formula & system & method & remark & tr(ε$_{∞}$)/3 \\
\hline
Pca2₁ Hf$_{0.5}$Zr$_{0.5}$O$_{2}$ with Sr on 6.25% and Nb on 12.5% of the cation sites & stress-free, Hf$_{13}$Zr$_{13}$Nb$_{4}$Sr$_{2}$O$_{64}$ SQS supercell, one configuration & LDA & not checked against measurements & 5.49 \\